cobalt (0001) deposited on lanthanum oxide (0001) (A-type sesquioxide type) / r2SCAN+rVV10 / vertical distance across the interface 1.80 angstrom
MgPSe3 (0001) covered by thulium (0001) / r2SCAN+rVV10 (remark: this method failed a lab check: work of separation) / work per unit area to separate the interface into two free surfaces 2.74 J/m²
CaSnO3/KTaO3 on KTa0.75Nb0.25O3(001) / a dielectric-dependent hybrid with spin–orbit coupling (remark: this method failed a lab check: barrier for electrons) / conduction band offset (KTaO3 relative to CaSnO3) -0.441 eV
cubic germanium telluride (110) covered by Nb5Se4 (100) / r2SCAN+rVV10 (remark: this method failed a lab check: work of separation) / work per unit area to separate the interface into two free surfaces 0.30 J/m²
Au(Mo) solid solution / DFT-r2SCAN / sensitivity of stacking-fault energy to solute concentration 3.223 mJ/m² per at.% / solute-free stacking fault energy 32.428 mJ/m² / solute-induced volume change ΔV per solute atom 0.105 Å^3
vanadium aluminum carbide (0001)/boron arsenide (110) stack / r2SCAN+rVV10 with HSE06 band edges (remark: this method failed a lab check: a barrier's change between two metals on one substrate) / n-type barrier height 1.16 eV / p-type barrier height 0.59 eV
hexagonal molybdenum ditelluride (0001) covered by barium aluminate (0001) / r2SCAN+rVV10 / work per unit area to separate the interface into two free surfaces 0.37 J/m² / minimum atom–atom distance between film and substrate 3.14 angstrom / interface dipole potential step ΔV 0.37 eV
AlxGa1−xN (x = 0.75)/aluminum nitride (substrate: AlN(10−10)) / HSE06 with spin–orbit coupling / conduction band offset (AlN relative to Al0.75Ga0.25N) 0.396 eV / theoretical bandgap of Al0.75Ga0.25N 4.989 eV / theoretical bandgap of AlN 5.635 eV